Task: estimate the LDA result for the neutral N vacancy in ordered Ta₀.₅Nb₀.₅N (space group P6̄m2) (36-atom supercell, elemental reference states).
Answer: E_f 5.41 eV

Q: What does HSE06@PBE give for Ag₃AuAs₄O₁₂ (space group C2)?
A: The theoretical bandgap energy is 2.68 eV.

Task: estimate the PET-MAD-S 1.6 (machine-learned potential) result for Sr₂CaMgF₈ (space group I4/mmm).
Answer: max. Γ phonon freq. (computed cell) 395.9 cm⁻¹

Q: What does SevenNet-l3i5 (machine-learned potential) give for WPt (001) (space group Pmma) (15.0 Å thin film)?
A: The surface energy is 1.49 J/m².